GGA-PBE predicts that Tl3ClBr2 (P-6m2) ((0001) biaxial strain, ε_∥ = +2.4%, ε_⊥ = 0) has a calculated direct band gap of 2.197 eV.
HSE06@PBE gives SnGeO4 (I41/a) a calculated direct band gap of 2.549 eV.